First-principles data

Compound; System; Method; Remark; Result
the aqueous cleavage of the Si-H bond of Si(SiH3)(NH2)(OH)-H (a cluster model of silicon with nitrogen) by water; 3 further explicit waters, in pure water, associative path; PBE0-D3(BJ)/SMD//B3LYP-D4; "this method missed its lab check; the change with temperature is unreliable; probably overstates the barrier, as another protonated group would leave first"; "log10 of the Eyring rate per bond in s⁻¹ (80 °C, in pure water) 1.3; log10 of the Eyring rate per bond in s⁻¹ (160 °C, in pure water) 1.9"
clean Si(001)-(2×1) under +3.0% biaxial strain; reaction Al (adatom) + Si (top layer) → Al (top layer) + Si (adatom) (an adatom's exchange into the top layer), in-plane supercell area 2.51 nm²; transition-state theory on r2SCAN+rVV10; "not checked against measurements; a bare dimer is flat rather than buckled in some state; its electronic state is in doubt; on this stretched face a flat dimer may be lower"; "log10 of the rate constant of crossing the barrier in s⁻¹ (400 °C) 5.0; log10 of the rate constant of crossing the barrier in s⁻¹ (600 °C) 6.8; log10 of the rate constant of crossing the barrier in s⁻¹ (800 °C) 8.0; log10 of the rate constant of crossing the barrier in s⁻¹ (1000 °C) 8.8"
bare amorphous InGaZnO4; "surface Ga atom (bonded to 4 O, and to O of the adsorbate; 2.2 Å below the adsorbate-free surface's top heavy atom) beside intact adsorbed MoO2Cl2, coverage 0.86 per nm²"; PBEsol ΔSCF on r2SCAN+rVV10 geometries; "its lab check passed, but had no case like this; one small patch, and a learned potential made the glass; partly dissociated, with a bond stretched by over 18%; its calibration, in a metal, may not carry over; at best metastable, as a reacted form is lower"; core-level Ga 2p3/2 binding energy (from the vacuum level of the adsorbate-free surface, calibrated to one measured line) 1123.33 eV
P at the Σ3 [1-10] symmetric tilt grain boundary with (111) boundary plane in bcc Mo; interstitial segregant, 2.91 atoms/nm² of boundary; r2SCAN + Landauer transport; "this method missed its lab check on pure metals' clean boundaries; may not be converged"; "specific resistance added to the clean boundary's 0.085 fΩ m²; specific resistance 0.871 fΩ m²; mean electron reflection probability 51.3 %; Landauer conductance per area 0.5888 ×10¹⁵ S/m²"
α-cristobalite SiO2(101) with 4.9 single silanols per nm²; "etch step (*NH)2(*O)SiF + HF(g) + HF(g) → (*NH)(*O)SiF2···*NH2 + HF(g) (HF adding across the Si-N back bond, with a second HF as the proton's relay; NH in place of two of the site's O neighbours), 1.63 nm² cell"; ωB97M-V//r2SCAN+rVV10 with a CCSD(T) cluster correction; "r2SCAN+rVV10 missed its lab check on barriers; a higher saddle may lie on the way; the saddle covers only a later part of the step; the saddle covers only part of the step"; reverse barrier (from the adsorbed products) 0.48 eV
baddeleyite-type HfO2; S incorporated on the O sublattice, neutral defect at a three-coordinate O site, S displaced from the site on relaxation, 1×10²⁰ defects per cm³; HSE06 (partly with r2SCAN force constants) + T-matrix and Boltzmann transport; "the same calculation in r2SCAN missed its lab check; the host's anharmonic force constants fit less well than usual"; "mean phonon-defect scattering rate (1.5 THz) 2.2 ns⁻¹; mean phonon-defect scattering rate (2 THz) 9.7 ns⁻¹; mean phonon-defect scattering rate (3 THz) 57 ns⁻¹; mean phonon-defect scattering rate (4 THz) 67 ns⁻¹; mean phonon-defect scattering rate (6 THz) 100 ns⁻¹; mean phonon-defect scattering rate (8 THz) 120 ns⁻¹"
H/Si(001)-(2×1); "reaction Si3H8(g) + H* → Si2H5* + SiH4(g) (exchange with a surface group; the molecule's Si atom gives one of its own H atoms to the leaving group, and takes the surface's) at a surface Si atom, in-plane supercell area 2.36 nm²"; rev-vdW-DF2//r2SCAN+rVV10; not checked against measurements; "adsorption energy before reaction (negative if bound) -0.45 eV; reaction energy (from the separated reactants to the separated products) -0.40 eV; reaction energy (from the separated reactants to the adsorbed products, before desorption) -0.56 eV; desorption energy of the gaseous product 0.16 eV"
clean Ru(0001) surface; "reaction [C5H6O2]H* + HfCp(NMe2)3 → [C5H6O2]Hf(C5H5)(NMe2)2* + HNMe2 (HfCp(NMe2)3 = (cyclopentadienyl)tris(dimethylamido)hafnium) at a full inhibitor layer of acetylacetone (enol) (bound by Hacac → C5H7O2* + ½ H2; 2.5 per nm²), less one molecule per cell,, in-plane cell area 1.57 nm²"; optB88-vdW//r2SCAN+rVV10; not checked against measurements; "transition-state energy (relative to the separated reactants) -1.01 eV; activation barrier (from the adsorbed state) 0.24 eV; reaction energy (from the separated reactants to the adsorbed products) -1.53 eV; reaction energy (from the separated reactants to the separated products) -0.98 eV"
clean Co(0001) surface; "surface Co atom (bonded to 9 Co, and to C and O of the adsorbate; level with the adsorbate-free surface's top heavy atom; one of 3 alike) beside intact adsorbed Mo(CO)6, surface concentration Γ = 1.19 nm⁻²"; RPBE ΔSCF on r2SCAN+rVV10 geometries; "its lab check passed, but had no case like this; its calibration, in a metal, may not carry over; at best metastable, as a reacted form is lower; about the mean of a spin-split line"; core-level Co 2p3/2 binding energy (from the Fermi level, calibrated to one measured line) 778.21 eV
MoO2(NH)Cl* → MoO2(HCl)N* on the Mo/N-terminated β-Mo2N(001) surface; -; harmonic transition-state theory on r2SCAN+rVV10//rev-vdW-DF2; "the same calculation in rev-vdW-DF2 missed its lab check on barriers; the program warned about an electronic state"; "log10 of the forward rate constant in s⁻¹ (200 °C) -11.0; log10 of the forward rate constant in s⁻¹ (300 °C) -6.6; log10 of the forward rate constant in s⁻¹ (400 °C) -3.5"
CH3I adsorbed on W(110); -; rev-vdW-DF2; -; "shortest bond from adsorbate I to surface W 2.82 Å; longest C-H bond length within the adsorbate 1.10 Å; C-I bond length within the adsorbate 2.25 Å"
hydroxylated monoclinic ZrO2 (-111) surface with a bridging OH density of 4.5 nm⁻²; "reaction O-H* + Ru(EtCp)2 → O-Ru(EtCp)* + EtCpH (Ru(EtCp)2 = bis(ethylcyclopentadienyl)ruthenium) at a full inhibitor layer of aniline (bound by aniline + OH* → C6H6N* + H2O; 2.3 per nm²), in-plane cell area 1.33 nm²"; r2SCAN+rVV10; not checked against measurements; reaction energy (from the separated reactants to the separated products) 1.48 eV
4-atom Co cluster on the TiN(111) surface terminated with a monolayer of O substituting for the next N layer; lowest-energy geometry found, no chemical reaction with the support; r2SCAN+rVV10; "this method missed its lab check; an idealized termination; the reference is hcp Co, though this method puts fcc lower"; energy per atom relative to the bulk metal 1.89 eV
a free-standing (101) film of 6 cation layers cut from tetragonal (P42/nmc) HfO2; indexed on a 3.6 × 3.6 × 5.2 Å cell, bare, doped with 1 Ce for Hf per 45 Å² cell, dopants in the middle layers; one-shot HSE06 on r2SCAN+rVV10 orbitals and geometries; not checked against measurements; solution energy (taking up fluorite CeO2 and giving off monoclinic HfO2) 0.310 eV per Ce
interstitial H in amorphous In-Ga-O with an In/Ga atomic ratio of 2/1; realization no. 8 of the 180-atom cell, electron chemical potential at the CBM, atomic reference ½H2; HSE06; "a learned potential made the glass; not checked against measurements"; "formation energy at the most stable site (charge +1) -1.32 eV; formation energy at the most stable site (charge -1, counting only the hydride at -1) 1.21 eV"
a-Si3N4 slab terminated by NH2 (4.3 nm⁻²) and NH (4.3 nm⁻²); reaction N-H* + Ta(NMe2)5 → N-Ta(NMe2)4* + HNMe2 (Ta(NMe2)5 = pentakis(dimethylamido)tantalum), in-plane cell area 1.16 nm²; ωB97M-V//r2SCAN+rVV10; "r2SCAN+rVV10 missed its lab check on barriers; its edge-sharing tetrahedra may be unusually reactive; one patch of a glass that a learned potential made; the slab has a lower form"; "activation barrier (from the adsorbed state) 0.71 eV; transition-state energy (relative to the separated reactants) -0.49 eV"
clean Cu(111) surface; "reaction Ru(EtCp)2 → C14H17Ru* + H* (by C-H scission; Ru(EtCp)2 = bis(ethylcyclopentadienyl)ruthenium) at a full inhibitor layer of pyrrole (bound by pyrrole → C4H4N* + ½ H2; 4.0 per nm²), lateral cell area 1.48 nm², under 10 Pa of gas"; transition-state theory on r2SCAN+rVV10; "not checked against measurements; with estimated vibrations"; "Arrhenius activation energy of the reaction from the adsorbed state (250 °C) 1.82 eV; log10 of the prefactor of the reaction from the adsorbed state in s⁻¹ (250 °C) 13.9; log10 of the rate constant of the reaction from the adsorbed state in s⁻¹ (250 °C) -3.6; log10 of the reaction probability per collision (250 °C) -13.2"